Simulation summary

| Formula | Space group | System | Theory | Mean distance to the nearest neighbour [Å] | Distance between the film's outermost nuclei [Å] | Shortest distance between two atoms [Å] |
|---|---|---|---|---|---|---|
| face-centered cubic Rh(110) | - | thickness t = 13.4 Å | PBEsol | 2.612 | 11.80 | 2.571 |
| hcp Ni | P63/mmc | (0001) surface, 12.3 Å film | PBE | 2.474 | 10.15 | 2.470 |